First-principles data

Ca4SbNTe [Cmcm], temp. 600 K | r2SCAN+rVV10 | phononic part of the thermal conductivity 2.0 W/(m K) | lattice thermal conductivity without isotope scattering 2.0 W/(m K) | polycrystalline lattice thermal conductivity (100 nm grain size) 1.5 W/(m K) | phonon thermal diffusivity 1.3 mm²/s | CV per unit volume 1.57 MJ/(m³ K) | heat-capacity-weighted mean anharmonic linewidth relative to frequency (%) 4.7
Sr2P2S6 [P21/c], temp. 300 K | r²SCAN | lattice thermal conductivity κL in the a direction 1.6 W/(m K) | lattice thermal conductivity along [010] 1.7 W/(m K) | lattice thermal conductivity κl in the c direction 1.9 W/(m K)
Sr3Al3Ge2SbO14 [P321], at 300 K | r²SCAN | phononic part of the thermal conductivity 2.3 W/(m K) | lattice thermal conductivity without isotope scattering 2.3 W/(m K) | polycrystalline lattice thermal conductivity (100 nm grain size) 2.0 W/(m K) | phonon thermal diffusivity 1.0 mm²/s | CV per unit volume 2.28 MJ/(m³ K) | heat-capacity-weighted mean anharmonic linewidth relative to frequency (%) 2.3
lanthanum bismuth oxide LaBiO4 [P21/c], temp. 300 K | r²SCAN | phononic part of the thermal conductivity 3.9 W/(m K) | lattice thermal conductivity without isotope scattering 3.9 W/(m K) | polycrystalline lattice thermal conductivity (100 nm grain size) 2.7 W/(m K) | phonon thermal diffusivity 1.7 mm²/s | CV per unit volume 2.28 MJ/(m³ K) | heat-capacity-weighted mean anharmonic linewidth relative to frequency (%) 2.3
manganese niobium oxide MnNbO3 [P-1], temp. 300 K | r2SCAN+U | phononic part of the thermal conductivity 6.9 W/(m K) | lattice thermal conductivity without isotope scattering 6.9 W/(m K) | polycrystalline lattice thermal conductivity (100 nm grain size) 4.5 W/(m K) | phonon thermal diffusivity 2.5 mm²/s | CV per unit volume 2.77 MJ/(m³ K) | heat-capacity-weighted mean anharmonic linewidth relative to frequency (%) 2.4
La2ScAlO6 [P21/c], at 300 K | r²SCAN | lattice thermal conductivity κL in the a direction 5.2 W/(m K) | lattice thermal conductivity along [010] 4.9 W/(m K) | lattice thermal conductivity κl in the c direction 4.5 W/(m K)
lanthanum copper tin selenide La3CuSnSe7 [P63], temp. 300 K | r2SCAN+rVV10 | lattice thermal conductivity κL in the a direction 1.2 W/(m K) | lattice thermal conductivity along [010] 1.2 W/(m K) | lattice thermal conductivity κl in the c direction 1.4 W/(m K)
barium indium arsenide Ba3In2As4 [C2/c], temp. 300 K | r2SCAN+rVV10 | lattice thermal conductivity κL in the a direction 1.2 W/(m K) | lattice thermal conductivity along [010] 1.2 W/(m K) | lattice thermal conductivity κl in the c direction 0.96 W/(m K)